Computed values

PET-OMat-S (machine-learned potential) gives CsKNa2S2 (P4mm) (remark: without LO-TO splitting) a maximum zone-center phonon frequency (no LO-TO splitting) of 217 cm⁻¹. SCAN predicts that MgRuCoSi (F-43m) has an electronic density of states near the Fermi level (within about 0.2 eV) of 0.335 states/eV per atom and a Fermi-surface average of v$_F$ of 6.780 10⁵ m/s. HSE06 predicts that Pb5SSe4 (C2/m) (remark: doubtful) has an orientationally averaged effective hole mass (harmonic average) of 0.134 m0. r2SCAN predicts that cubic perovskite BaMoO$_3$ has a mean atomic volume of 13 Å³ per atom.